Formula	Symmetry	Theory	Result
PbSnSSe	R3m	MACE-MPA-0 (machine-learned potential)	G_VRH 18.76 GPa; polycrystalline Young's modulus (Hill) 49.44 GPa; elastic constant C11 71.04 GPa; elastic constant C12 29.92 GPa; elastic constant C13 36.62 GPa; elastic constant C33 58.31 GPa
rhombohedral CuSiAsS	R3m, no. 160	PET-OMAD-S (machine-learned potential)	G_VRH 37.72 GPa; polycrystalline Young's modulus (Hill) 98.16 GPa; elastic constant C11 142.5 GPa; elastic constant C12 61.30 GPa; elastic constant C13 42.49 GPa; elastic constant C33 163.0 GPa
orthorhombic Nb3As2P	Imm2, no. 44	MACE-MPA-0 (machine-learned potential)	G_VRH 99.53 GPa; polycrystalline Young's modulus (Hill) 255.0 GPa; Poisson's ratio (Hill) 0.281; longitudinal wave velocity of the polycrystalline aggregate 6.571 km s⁻¹; polycrystalline shear wave velocity 3.627 km s⁻¹; Debye temperature from elastic constants 469.7 K
orthorhombic Co7Cu2Ag intermetallic	Amm2, no. 38	PET-OMat-S (machine-learned potential)	G_VRH 56.44 GPa; polycrystalline Young's modulus (Hill) 151.5 GPa; largest normal-mode wavenumber at the simulation cell's Brillouin-zone center 271.7 1/cm; energy of mixing ΔE_mix (reference states: Co7Ag3 and Co7Cu3, both in space group Amm2) 7.466 meV/atom; Poisson's ratio (Hill) 0.342; longitudinal wave velocity of the polycrystalline aggregate 5.076 km s⁻¹
monoclinic strontium metavanadate	C2/c, no. 15	PET-OMat-S (machine-learned potential)	G_VRH 12.12 GPa; polycrystalline Young's modulus (Hill) 31.90 GPa; Poisson's ratio (Hill) 0.316; longitudinal wave velocity of the polycrystalline aggregate 4.000 km s⁻¹; polycrystalline shear wave velocity 2.076 km s⁻¹; Debye temperature from elastic constants 260.5 K
monoclinic Zn3Hg4STe6	Cm, no. 8	Stillinger-Weber (force field)	G_VRH 17.31 GPa; polycrystalline Young's modulus (Hill) 46.58 GPa; largest normal-mode wavenumber at the simulation cell's Brillouin-zone center 388.0 1/cm; Poisson's ratio (Hill) 0.345; longitudinal wave velocity of the polycrystalline aggregate 3.205 km s⁻¹; polycrystalline shear wave velocity 1.558 km s⁻¹
monoclinic Nb3MoWAl intermetallic	Cm, no. 8	PET-OMat-S (machine-learned potential)	G_VRH 56.74 GPa; polycrystalline Young's modulus (Hill) 154.2 GPa; largest normal-mode wavenumber at the simulation cell's Brillouin-zone center 314.4 1/cm; energy of mixing ΔE_mix (reference states: Mo4WAl and Nb4WAl, both in space group C2/m) 13.11 meV/atom; Poisson's ratio (Hill) 0.359; longitudinal wave velocity of the polycrystalline aggregate 5.220 km s⁻¹
tetragonal AuGeP2	I-42d, no. 122	PET-OMat-S (machine-learned potential)	G_VRH 24.68 GPa; polycrystalline Young's modulus (Hill) 67.01 GPa; elastic constant C11 97.55 GPa; elastic constant C12 75.14 GPa; elastic constant C13 66.39 GPa; elastic constant C33 95.30 GPa
rhombohedral NiCu2Sn4 intermetallic	R-3m, no. 166	PET-OMat-S (machine-learned potential)	G_VRH 26.61 GPa; polycrystalline Young's modulus (Hill) 71.75 GPa; elastic constant C11 110.2 GPa; elastic constant C12 67.58 GPa; elastic constant C13 57.34 GPa; elastic constant C33 123.3 GPa
Co4Pt6Ni2CuAu3	P1	MACE-MPA-0 (machine-learned potential)	G_VRH 60.65 GPa; polycrystalline Young's modulus (Hill) 165.6 GPa; largest normal-mode wavenumber at the simulation cell's Brillouin-zone center 244.8 1/cm; energy of mixing ΔE_mix (reference states: Co2Pt3NiCu2 and Co2Pt3NiAu2, both in space group C2/m) 0.933 meV/atom; Poisson's ratio (Hill) 0.365; longitudinal wave velocity of the polycrystalline aggregate 4.255 km s⁻¹
monoclinic calcium lead tin telluride CaPb2SnTe4	P2/m, no. 10	DFT-PBEsol	G_VRH 25.14 GPa; polycrystalline Young's modulus (Hill) 63.42 GPa; Poisson's ratio (Hill) 0.261; longitudinal wave velocity of the polycrystalline aggregate 3.353 km s⁻¹; polycrystalline shear wave velocity 1.906 km s⁻¹; Debye temperature from elastic constants 197.7 K
cubic ordered Mg2Si0.25Sn0.75	Pm-3m, no. 221	PET-OMat-S (machine-learned potential)	G_VRH 26.33 GPa; polycrystalline Young's modulus (Hill) 65.83 GPa; elastic constant C11 76.91 GPa; elastic constant C12 27.43 GPa; elastic constant C44 27.44 GPa; Poisson's ratio (Hill) 0.250
orthorhombic ordered In0.6Ga0.2Al0.2Sb	Imm2, no. 44	DFT-PBEsol	G_VRH 23.51 GPa; polycrystalline Young's modulus (Hill) 60.27 GPa; Poisson's ratio (Hill) 0.282; hardness (Vickers, empirical estimate) 3.550 GPa; longitudinal wave velocity of the polycrystalline aggregate 3.781 km s⁻¹; polycrystalline shear wave velocity 2.085 km s⁻¹
monoclinic Sb2SSe2	Cm, no. 8	PET-OMat-S+D3(BJ) (machine-learned potential)	G_VRH 17.51 GPa; polycrystalline Young's modulus (Hill) 45.45 GPa; Poisson's ratio (Hill) 0.298
triclinic Bi2Sb4Se9	P-1, no. 2	PET-OMat-S+D3(BJ) (machine-learned potential)	G_VRH 19.61 GPa; polycrystalline Young's modulus (Hill) 50.09 GPa; largest normal-mode wavenumber at the simulation cell's Brillouin-zone center 199.3 1/cm; energy of mixing ΔE_mix (reference states: Bi2Se3 and Sb2Se3, both in space group R-3m) -2.553 meV/atom; Poisson's ratio (Hill) 0.277
orthorhombic gold tin indium selenide AuSnInSe3	Cmcm, no. 63	DFT-PBEsol	G_VRH 18.40 GPa; polycrystalline Young's modulus (Hill) 48.04 GPa; Poisson's ratio (Hill) 0.306; longitudinal wave velocity of the polycrystalline aggregate 2.975 km s⁻¹; polycrystalline shear wave velocity 1.573 km s⁻¹; Debye temperature from elastic constants 179.4 K
tetragonal Zr4Al intermetallic	I4/m, no. 87	MACE-MPA-0 (machine-learned potential)	G_VRH 35.17 GPa; polycrystalline Young's modulus (Hill) 94.68 GPa; elastic constant C11 131.9 GPa; elastic constant C12 72.47 GPa; elastic constant C13 98.60 GPa; elastic constant C33 125.1 GPa
tetragonal ordered HgS0.4Se0.4Te0.2	I-4m2, no. 119	Stillinger-Weber (force field)	G_VRH 18.29 GPa; polycrystalline Young's modulus (Hill) 49.31 GPa; elastic constant C11 76.93 GPa; elastic constant C12 37.38 GPa; elastic constant C13 46.04 GPa; elastic constant C33 74.34 GPa
rhombohedral Sc4C2Bi	R-3m, no. 166	PET-MAD-S 1.6 (machine-learned potential)	G_VRH 48.02 GPa; polycrystalline Young's modulus (Hill) 116.5 GPa; elastic constant C11 151.0 GPa; elastic constant C12 34.99 GPa; elastic constant C13 21.89 GPa; elastic constant C33 150.7 GPa
TaW5Pt2	P-4m2	PET-OMAD-S (machine-learned potential)	G_VRH 93.78 GPa; polycrystalline Young's modulus (Hill) 253.6 GPa; largest normal-mode wavenumber at the simulation cell's Brillouin-zone center 255.1 1/cm; energy of mixing ΔE_mix (reference states: W3Pt and Ta3Pt, both in space group Pm-3n) -2.751 meV/atom; Poisson's ratio (Hill) 0.352; longitudinal wave velocity of the polycrystalline aggregate 4.572 km s⁻¹
orthorhombic ordered RbMg0.5Zn0.5AuTe2	C222, no. 21	MACE-MPA-0 (machine-learned potential)	G_VRH 5.04 GPa; polycrystalline Young's modulus (Hill) 13.66 GPa; largest normal-mode wavenumber at the simulation cell's Brillouin-zone center 231.4 1/cm; energy of mixing ΔE_mix (reference states: RbMgAuTe2 and RbZnAuTe2, both in space group Cmme) -2.340 meV/atom; Poisson's ratio (Hill) 0.355; longitudinal wave velocity of the polycrystalline aggregate 2.030 km s⁻¹
monoclinic Cd4Hg3S6Se	Cm, no. 8	PET-OMat-S (machine-learned potential)	G_VRH 16.60 GPa; polycrystalline Young's modulus (Hill) 44.84 GPa; Poisson's ratio (Hill) 0.350
triclinic ordered Cd0.5Mg0.125Zn0.375O	P1, no. 1	MACE-MPA-0 (machine-learned potential)	G_VRH 28.10 GPa; polycrystalline Young's modulus (Hill) 77.44 GPa; largest normal-mode wavenumber at the simulation cell's Brillouin-zone center 509.8 1/cm; energy of mixing ΔE_mix (reference states: CdZnO2 and CdMgO2, both in space group Cm) -1.588 meV/atom; Poisson's ratio (Hill) 0.378; longitudinal wave velocity of the polycrystalline aggregate 5.005 km s⁻¹
PbSn4STe4	I4/mmm	rev-vdW-DF2	G_VRH 23.10 GPa; polycrystalline Young's modulus (Hill) 58.24 GPa; elastic constant C11 72.56 GPa; elastic constant C12 43.67 GPa; elastic constant C13 6.51 GPa
ullmannite-type IrBiS	-	DFT-PBEsol	G_VRH 78.97 GPa; polycrystalline Young's modulus (Hill) 200.8 GPa; elastic constant C11 278.6 GPa; elastic constant C12 80.18 GPa; elastic constant C44 67.74 GPa; Poisson's ratio (Hill) 0.271
orthorhombic ordered Ba0.25Sr0.75Se0.75Te0.25	Pmmm, no. 47	MACE-MPA-0 (machine-learned potential)	G_VRH 23.66 GPa; polycrystalline Young's modulus (Hill) 58.59 GPa; largest normal-mode wavenumber at the simulation cell's Brillouin-zone center 145.3 1/cm; energy of mixing ΔE_mix (reference states: Ba4Se3Te and Sr4Se3Te, both in space group Pmmm) 5.301 meV/atom; Poisson's ratio (Hill) 0.238; longitudinal wave velocity of the polycrystalline aggregate 3.867 km s⁻¹
tetragonal Ru3RhAl4 intermetallic	I4/mmm, no. 139	PET-OMAD-S (machine-learned potential)	G_VRH 106.2 GPa; polycrystalline Young's modulus (Hill) 271.0 GPa; elastic constant C11 350.4 GPa; elastic constant C12 108.4 GPa; elastic constant C13 143.7 GPa; elastic constant C33 318.7 GPa
orthorhombic Zr2Sn intermetallic	Pnma, no. 62	MACE-MPA-0 (machine-learned potential)	G_VRH 34.49 GPa; polycrystalline Young's modulus (Hill) 92.74 GPa; Poisson's ratio (Hill) 0.344; longitudinal wave velocity of the polycrystalline aggregate 4.432 km s⁻¹; polycrystalline shear wave velocity 2.159 km s⁻¹; Debye temperature from elastic constants 255.7 K
tetragonal ordered SrSe0.75Te0.25	I4/mmm, no. 139	PET-OMAD-S (machine-learned potential)	G_VRH 25.65 GPa; polycrystalline Young's modulus (Hill) 64.59 GPa; elastic constant C11 100.8 GPa; elastic constant C12 16.50 GPa; elastic constant C13 16.36 GPa; elastic constant C33 102.3 GPa
orthorhombic MnCo3Ru2 intermetallic	Amm2, no. 38	SevenNet-l3i5 (machine-learned potential)	G_VRH 80.23 GPa; polycrystalline Young's modulus (Hill) 209.1 GPa; largest normal-mode wavenumber at the simulation cell's Brillouin-zone center 298.9 1/cm; energy of mixing ΔE_mix (reference states: MnRu5 and MnCo5, both in space group Amm2) 94.84 meV/atom; Poisson's ratio (Hill) 0.303; longitudinal wave velocity of the polycrystalline aggregate 5.293 km s⁻¹
Ti4Rh4As3P	P-43m	hybrid DFT (HSE06)	G_VRH 66.80 GPa; polycrystalline Young's modulus (Hill) 178.8 GPa; energy of mixing ΔE_mix (reference states: TiRhAs and TiRhP, both in space group F-43m) 3.757 meV/atom; Poisson's ratio (Hill) 0.338; longitudinal wave velocity of the polycrystalline aggregate 6.102 km s⁻¹; polycrystalline shear wave velocity 3.016 km s⁻¹
monoclinic Hf2PtGa2 intermetallic	C2/m, no. 12	SevenNet-l3i5 (machine-learned potential)	G_VRH 25.13 GPa; polycrystalline Young's modulus (Hill) 70.66 GPa; Poisson's ratio (Hill) 0.406; longitudinal wave velocity of the polycrystalline aggregate 3.548 km s⁻¹; polycrystalline shear wave velocity 1.410 km s⁻¹; Debye temperature from elastic constants 180.9 K